crystal; system; theory; remark; result
gaseous Mo(MeCp)(NO); name: (methylcyclopentadienyl)(nitrosyl)molybdenum; ωB97M-V//ωB97X-D3(BJ); "a ground state's spin is unsure; spin-contaminated"; "Mo 4d weight in the hole orbital created by vertical ionization 41 %; C 2p weight in the hole orbital created by vertical ionization 24 %; O 2p weight in the hole orbital created by vertical ionization 17 %; N 2p weight in the hole orbital created by vertical ionization 13 %; ionized-orbital character not attributable to occupied free-atom shells (vertical ionization) 4 %; root-mean-square (RMS) radius of the orbital from which the electron is removed in vertical ionization 2.0 angstrom"
gaseous MoCl4I; name: tetrachloroiodomolybdenum; ωB97M-V//ωB97X-D3(BJ); -; "Mo 4d weight in the hole orbital created by vertical ionization 60 %; Cl 3p weight in the hole orbital created by vertical ionization 28 %; I 5p weight in the hole orbital created by vertical ionization 10 %; root-mean-square (RMS) radius of the orbital from which the electron is removed in vertical ionization 1.8 angstrom"
gaseous Mo(EtCp)(CO)(NO); name: carbonyl(ethylcyclopentadienyl)(nitrosyl)molybdenum; ωB97M-V//ωB97X-D3(BJ); -; "Mo 4d weight in the hole orbital created by vertical ionization 70 %; C 2p weight in the hole orbital created by vertical ionization 17 %; O 2p weight in the hole orbital created by vertical ionization 9 %; root-mean-square (RMS) radius of the orbital from which the electron is removed in vertical ionization 1.7 angstrom"
gaseous MoF2Cl; name: chlorodifluoromolybdenum; ωB97M-V//ωB97X-D3(BJ); -; "Mo 4d weight in the hole orbital created by vertical ionization 78 %; F 2p weight in the hole orbital created by vertical ionization 18 %; root-mean-square (RMS) radius of the orbital from which the electron is removed in vertical ionization 1.2 angstrom"
gaseous MoCp2(OH)2; name: bis(cyclopentadienyl)dihydroxomolybdenum; ωB97M-V//ωB97X-D3(BJ); -; "Mo 4d weight in the hole orbital created by vertical ionization 75 %; C 2p weight in the hole orbital created by vertical ionization 15 %; O 2p weight in the hole orbital created by vertical ionization 5 %; root-mean-square (RMS) radius of the orbital from which the electron is removed in vertical ionization 1.5 angstrom"
gaseous Mo(NtBu)(OH)2; name: (tert-butylimido)dihydroxomolybdenum; ωB97M-V//ωB97X-D3(BJ); a ground state's spin is unsure; "Mo 4d weight in the hole orbital created by vertical ionization 70 %; Mo 5s weight in the hole orbital created by vertical ionization 22 %; root-mean-square (RMS) radius of the orbital from which the electron is removed in vertical ionization 1.4 angstrom"
gaseous MoCl3I; name: trichloroiodomolybdenum; ωB97M-V//ωB97X-D3(BJ); -; "Mo 4d weight in the hole orbital created by vertical ionization 57 %; Cl 3p weight in the hole orbital created by vertical ionization 25 %; I 5p weight in the hole orbital created by vertical ionization 15 %; root-mean-square (RMS) radius of the orbital from which the electron is removed in vertical ionization 1.9 angstrom"
gaseous MoCl3(NEt2); name: trichloro(diethylamido)molybdenum; ωB97M-V//ωB97X-D3(BJ); -; "Mo 4d weight in the hole orbital created by vertical ionization 60 %; Cl 3p weight in the hole orbital created by vertical ionization 30 %; N 2p weight in the hole orbital created by vertical ionization 6 %; root-mean-square (RMS) radius of the orbital from which the electron is removed in vertical ionization 1.7 angstrom"
gaseous Mo(cod)(CO)4; name: tetracarbonyl(1,5-cyclooctadiene)molybdenum; ωB97M-V//ωB97X-D3(BJ); -; "Mo 4d weight in the hole orbital created by vertical ionization 67 %; O 2p weight in the hole orbital created by vertical ionization 16 %; C 2p weight in the hole orbital created by vertical ionization 14 %; root-mean-square (RMS) radius of the orbital from which the electron is removed in vertical ionization 1.8 angstrom"
gaseous MoBr(CO)4; name: bromotetracarbonylmolybdenum; ωB97M-V//ωB97X-D3(BJ); -; "Mo 4d weight in the hole orbital created by vertical ionization 54 %; O 2p weight in the hole orbital created by vertical ionization 15 %; Br 4p weight in the hole orbital created by vertical ionization 15 %; C 2p weight in the hole orbital created by vertical ionization 11 %; root-mean-square (RMS) radius of the orbital from which the electron is removed in vertical ionization 2.0 angstrom"
gaseous MoF2Cl2; name: dichlorodifluoromolybdenum; ωB97M-V//ωB97X-D3(BJ); -; "Mo 4d weight in the hole orbital created by vertical ionization 62 %; Cl 3p weight in the hole orbital created by vertical ionization 21 %; F 2p weight in the hole orbital created by vertical ionization 13 %; ionized-orbital character not attributable to occupied free-atom shells (vertical ionization) 4 %; root-mean-square (RMS) radius of the orbital from which the electron is removed in vertical ionization 1.5 angstrom"
gaseous MoCp(CO)2; name: dicarbonyl(cyclopentadienyl)molybdenum; ωB97M-V//ωB97X-D3(BJ); spin-contaminated; "Mo 4d weight in the hole orbital created by vertical ionization 71 %; C 2p weight in the hole orbital created by vertical ionization 18 %; O 2p weight in the hole orbital created by vertical ionization 7 %; root-mean-square (RMS) radius of the orbital from which the electron is removed in vertical ionization 1.7 angstrom"
gaseous MoSCl3; name: trichlorosulfidomolybdenum; ωB97M-V//ωB97X-D3(BJ); -; "Mo 4d weight in the hole orbital created by vertical ionization 58 %; Cl 3p weight in the hole orbital created by vertical ionization 29 %; S 3p weight in the hole orbital created by vertical ionization 9 %; root-mean-square (RMS) radius of the orbital from which the electron is removed in vertical ionization 1.7 angstrom"
gaseous Mo(NMe2)3; name: tris(dimethylamido)molybdenum; ωB97M-V//ωB97X-D3(BJ); -; "Mo 4d weight in the hole orbital created by vertical ionization 64 %; Mo 5s weight in the hole orbital created by vertical ionization 22 %; N 2p weight in the hole orbital created by vertical ionization 8 %; root-mean-square (RMS) radius of the orbital from which the electron is removed in vertical ionization 1.6 angstrom"